Computed values

## (101)-oriented alpha-cristobalite SiO2 with a surface concentration of 4.9 NH2/nm2, reaction N-H* + GaMe3 → N-GaMe2* + CH4 (first ligand exchange), calculated in a cell of 1.63 square nanometers
HSE06-D3(BJ)//r2SCAN+rVV10 results
remark: the surface is metastable, as it has a lower form
lowest unoccupied level of the slab (after the step, with any gaseous product gone, relative to vacuum): -0.79 eV

## (10-10) surface of β-Si3N4 terminated by NH2 (4.5 nm⁻²) and NH (4.5 nm⁻²), etch step (*N)SiF3 + H2O(g) → *NH + SiF3(OH)(g) (H2O breaking the last Si-N back bond; once the site has reacted with 2 HF; the site also has a dative bond to *NH2), computational cell spanning 1.32 nm² in the surface plane
HSE06-D3(BJ)//r2SCAN+rVV10 results
lowest unoccupied level of the slab (after the step, with any gaseous product gone, relative to vacuum): -0.87 eV

## hydrogen-covered In0.5Ga0.5P(001)-(2×2) surface, reaction Zn(C2H5)2(g) + H* → ZnC2H5* + C2H6(g) (exchange with a surface group; the molecule's C atom bonds to the surface group's H atom, and the rest of the molecule stays on the surface) at a surface P atom, one H per dimer, 1.28 nm² cell
r2SCAN+rVV10 results
remark: its k-points omit Γ, so the gap may be too wide; one random arrangement of the alloy
lowest unoccupied level of the slab (after the step, with any gaseous product gone, relative to vacuum): -3.15 eV